First-principles data

formula & system & theory & remark & result \\
\hline
aqueous cleavage of the Zn-O bond of Zn(OH)(H2O)2-OZn(OH)(H2O)2 (a cluster model of an oxide of In, Ga, Zn or Sn, such as IGZO or ITO) by two HF & 3 further explicit waters, etchant at 1 mol/L, its parts already together, a path on which the metal first binds the new group & r2SCAN-D4/SMD//B3LYP-D4 & this method missed its lab check; includes the metal's uptake of water; the metal may hold too few waters; forms with a further bridge, which can be much lower, were left out & free energy of intermediate 3 with respect to the isolated reactants at 25 °C (bond not yet cleaved, metal bearing a new group other than water) -42.8 kJ/mol \\
the aqueous cleavage of the Si-N bond of Si(NH2)(OH)2-NHSiH3 (a cluster model of silicon nitride) by HF with H3PO4 & 3 further explicit waters, etchant at 1 mol/L, its parts already together, associative path & r2SCAN-D4/SMD//B3LYP-D4 & this method missed its lab check & Int3 adduct free energy vs. free reactants (25 °C) -71.3 kJ/mol; Gibbs free energy of the fourth transition state (3 H transfers) relative to the separated reactants at 25 °C -30.9 kJ/mol; ΔG of adduct intermediate IM4 with respect to the separate reactants at 25 °C -26.7 kJ/mol; Gibbs free energy at 25 °C of the fifth transition structure (breaking Si–O bond) referenced to the infinitely separated reactants -17.2 kJ/mol; Gibbs energy change from the separated reactants to the fifth intermediate (adduct) at 25 °C -66.0 kJ/mol; Gibbs free energy change from the separated reactants to the product complex at 25 °C -93.4 kJ/mol \\
hydrolytic Si–O bond scission by water alone in aqueous SiF₃-OHf(OH)₃ (a molecular model of hafnium silicate) & 3 further explicit waters, in pure water, associative path & r2SCAN-D4/SMD//B3LYP-D4 & this method missed its lab check; includes the metal's uptake of water; the metal may hold too few waters; forms with a further bridge, which can be much lower, were left out & Int3 adduct free energy vs. free reactants (25 °C) -32.4 kJ/mol; ΔG of adduct intermediate IM4 with respect to the separate reactants at 25 °C -25.1 kJ/mol; Gibbs free energy at 25 °C of the fifth transition structure (breaking Si–O bond) referenced to the infinitely separated reactants -9.6 kJ/mol; Gibbs free energy change from the separated reactants to the product complex at 25 °C -47.9 kJ/mol \\
Si-N bond breaking by 2 HF (aqueous, Si3N4 cluster model Si(NH₂)₂(OH)-N(SiH₃)₂) & 3 further explicit waters, etchant at 1 mol/L, its parts already together, associative path & r2SCAN-D4/SMD//B3LYP-D4 & this method missed its lab check & Int3 adduct free energy vs. free reactants (25 °C) -110.6 kJ/mol; Gibbs free energy of the fourth transition state (2 H transfers) relative to the separated reactants at 25 °C -52.2 kJ/mol; ΔG of adduct intermediate IM4 with respect to the separate reactants at 25 °C -50.7 kJ/mol; Gibbs free energy of TS5 (H transfer) relative to the separated reactants at 25 °C -42.5 kJ/mol; Gibbs energy change from the separated reactants to the fifth intermediate (adduct) at 25 °C -45.0 kJ/mol; Gibbs free energy of TS6 (Si-N bond cleavage) relative to the separated reactants at 25 °C -43.0 kJ/mol \\